When the gas-phase dissociative electron attachment e⁻ + PH2Ph → PH2 + Ph⁻ is calculated with B2GP-PLYP-D3(BJ)//ωB97X-D3(BJ) (remark: not checked against measurements), the 0 K thermochemical threshold energy is 2.44 eV.
We ran PBE0-D3(BJ)//ωB97X-D3(BJ) on the gas-phase dissociative ionization e⁻ + Si(iPr)F2 → SiF2 + iPr⁺ + 2 e⁻ (remark: not checked against measurements) and found that its 0 K thermochemical threshold energy is 8.95 eV.
We ran CCSD(T)//ωB97X-D3(BJ) on the gas-phase ion-pair formation e⁻ + AcOEt → CH3CH2OCO⁺ + CH3⁻ + e⁻ (parent molecule: ethyl acetate) (remark: not checked against measurements) and found that its 0 K thermochemical threshold energy is 10.95 eV.
We ran r2SCAN-D4//ωB97X-D3(BJ) on e + SF₂Cl → F + SFCl+ + 2e (dissociative ionization, gas phase) (remark: not checked against measurements) and found that its 0 K thermochemical threshold energy is 11.96 eV.
We ran CCSD(T)//ωB97X-D3(BJ) on dissociative electron attachment to gas-phase CF₃SH producing CF₃⁻ and SH (parent molecule: trifluoromethanethiol) (remark: not checked against measurements) and found that its 0 K thermochemical threshold energy is 1.51 eV.
We ran CCSD(T)//ωB97X-D3(BJ) on the gas-phase ion-pair formation e⁻ + SiH3(Me-amd) → SiH3⁺ + Me-amd⁻ + e⁻ (Me-amd: N,N'-dimethylacetamidinato) (remark: not checked against measurements) and found that its 0 K thermochemical threshold energy is 10.28 eV.
We ran PBE0-D3(BJ)//ωB97X-D3(BJ) on the gas-phase ion-pair formation e⁻ + SiMe2F2 → SiMe2F⁺ + F⁻ + e⁻ (remark: not checked against measurements) and found that its 0 K thermochemical threshold energy is 10.33 eV.
When the gas-phase dissociative electron attachment e⁻ + SnMe2I2 → SnMeI2⁻ + CH3 is calculated with CCSD(T)//ωB97X-D3(BJ) (remark: not checked against measurements), the 0 K thermochemical threshold energy is -0.45 eV.
We ran ωB97M-V//ωB97X-D3(BJ) on the gas-phase dissociative ionization e⁻ + SnMe3(OPh) → SnMe3⁺ + OPh + 2 e⁻ (remark: not checked against measurements) and found that its 0 K thermochemical threshold energy is 9.25 eV.
We ran ωB97M-V//ωB97X-D3(BJ) on the Mg⁺ + SH + 2e⁻ product channel in the electron ionization of gas-phase Mg(SH) (remark: not checked against measurements) and found that its 0 K thermochemical threshold energy is 9.52 eV.
We ran r2SCAN-D4//ωB97X-D3(BJ) on e + AsCl₃ → Cl + AsCl₂+ + 2e (dissociative ionization, gas phase) (remark: not checked against measurements) and found that its 0 K thermochemical threshold energy is 11.83 eV.
When the gas-phase dissociative ionization e⁻ + SiH2Me → SiHMe + H⁺ + 2 e⁻ is calculated with ωB97M-V//ωB97X-D3(BJ) (remark: not checked against measurements), the 0 K thermochemical threshold energy is 16.20 eV.
We ran PBE0-D3(BJ)//ωB97X-D3(BJ) on the gas-phase ion-pair formation e⁻ + Ru(CO)4(PMe3) → Ru(CO)3(PMe3)⁻ + CO⁺ + e⁻ (remark: not checked against measurements) and found that its 0 K thermochemical threshold energy is 14.36 eV.
We ran ωB97M-V//ωB97X-D3(BJ) on the reaction YH₂(OH)(g) + e⁻ → YH₂⁺(g) + OH⁻(g) + e⁻ (remark: not checked against measurements) and found that its 0 K thermochemical threshold energy is 10.11 eV.
When the electron-impact fragmentation of GaH₂(AsH₃) gas into the cation GaH(AsH₃)⁺ and the atomic anion H⁻ is calculated with CCSD(T)//ωB97X-D3(BJ) (remark: not checked against measurements), the 0 K thermochemical threshold energy is 8.57 eV.
When the gas-phase dissociative ionization e⁻ + AlCl2(hfac) → AlCl2 + hfac⁺ (rearranged) + 2 e⁻ (hfac: hexafluoroacetylacetonato) is calculated with B2GP-PLYP-D3(BJ)//ωB97X-D3(BJ) (remark: not checked against measurements), the 0 K thermochemical threshold energy is 16.03 eV.
We ran B2GP-PLYP-D3(BJ)//ωB97X-D3(BJ) on the gas-phase dissociative ionization e⁻ + SiMe(OEt)2 → SiMe(OEt)⁺ + OEt + 2 e⁻ (remark: not checked against measurements; a structure keeps a stray imaginary mode) and found that its 0 K thermochemical threshold energy is 11.08 eV.
When the gas-phase dissociative ionization e⁻ + GaH3(thf) → GaH2(thf) + H⁺ + 2 e⁻ (thf: tetrahydrofuran) is calculated with CCSD(T)//ωB97X-D3(BJ) (remark: not checked against measurements), the 0 K thermochemical threshold energy is 17.17 eV.
We ran CCSD(T)//ωB97X-D3(BJ) on the NH₂⁻ + HfCl fragmentation channel in DEA to gaseous HfCl(NH₂) (remark: not checked against measurements; the spin-orbit correction may lower a closed shell slightly too much) and found that its 0 K thermochemical threshold energy is 3.85 eV.
When dissociative ionization of gaseous MoCl(CO)₅ into Mo(CO)₅ + Cl⁺ + 2 e⁻ by electron impact is calculated with B2GP-PLYP-D3(BJ)//ωB97X-D3(BJ) (remark: not checked against measurements), the 0 K thermochemical threshold energy is 15.36 eV.
When the gas-phase dissociative ionization e⁻ + VO(OMe)2 → VO(OMe) + OCH3⁺ (rearranged) + 2 e⁻ is calculated with r2SCAN-D4//ωB97X-D3(BJ) (remark: not checked against measurements), the 0 K thermochemical threshold energy is 12.06 eV.
When the gas-phase dissociative ionization e⁻ + Ir(EtCp)(C2H4) → Ir(EtCp)⁺ + C2H4 + 2 e⁻ is calculated with ωB97M-V//ωB97X-D3(BJ) (remark: not checked against measurements), the 0 K thermochemical threshold energy is 9.13 eV.
We ran B2GP-PLYP-D3(BJ)//ωB97X-D3(BJ) on the gas-phase dissociative electron attachment e⁻ + Ag(Me-amd) → Ag⁻ + Me-amd (Me-amd: N,N'-dimethylacetamidinato) (remark: not checked against measurements) and found that its 0 K thermochemical threshold energy is 0.88 eV.
When the gas-phase dissociative electron attachment e⁻ + Ru(O2CH)3 → Ru(O2CH)2 + O2CH⁻ is calculated with r2SCAN-D4//ωB97X-D3(BJ) (remark: not checked against measurements), the 0 K thermochemical threshold energy is 0.11 eV.
We ran CCSD(T)//ωB97X-D3(BJ) on the gas-phase ion-pair formation e⁻ + GaMe3(NH3) → GaMe2(NH3)⁺ + CH3⁻ + e⁻ (remark: not checked against measurements) and found that its 0 K thermochemical threshold energy is 8.25 eV.
We ran CCSD(T)//ωB97X-D3(BJ) on the electron-impact fragmentation of InH(NH₂) gas into the cation In(NH₂)⁺ and the atomic anion H⁻ (remark: not checked against measurements) and found that its 0 K thermochemical threshold energy is 8.21 eV.
We ran ωB97M-V//ωB97X-D3(BJ) on the gas-phase dissociative electron attachment e⁻ + Si(GeH3)(OMe)3 → Si(OMe)3 + GeH3⁻ (remark: not checked against measurements) and found that its 0 K thermochemical threshold energy is 1.70 eV.
When the gas-phase dissociative electron attachment e⁻ + SiMe3(StBu) → SiMe2(StBu)⁻ + CH3 is calculated with ωB97M-V//ωB97X-D3(BJ) (remark: not checked against measurements), the 0 K thermochemical threshold energy is 2.41 eV.
We ran B2GP-PLYP-D3(BJ)//ωB97X-D3(BJ) on MoF(OH)⁻ formation by electron attachment to gas-phase MoF₂(OH) with loss of a neutral fluorine atom (remark: not checked against measurements; a ground state's spin is unsure) and found that its 0 K thermochemical threshold energy is 4.57 eV.
We ran r2SCAN-D4//ωB97X-D3(BJ) on WF₄(NCO)⁻ formation by electron attachment to gas-phase WF₅(NCO) with loss of a neutral fluorine atom (remark: not checked against measurements) and found that its 0 K thermochemical threshold energy is 2.96 eV.
We ran r2SCAN-D4//ωB97X-D3(BJ) on the gas-phase DI process e⁻ + AlCl(SH) → 2e⁻ + AlCl⁺ + SH (remark: not checked against measurements) and found that its 0 K thermochemical threshold energy is 11.27 eV.
When the gas-phase DI process e⁻ + AlCl(OH₂) → 2e⁻ + AlCl⁺ + H₂O is calculated with PBE0-D3(BJ)//ωB97X-D3(BJ) (remark: not checked against measurements), the 0 K thermochemical threshold energy is 9.46 eV.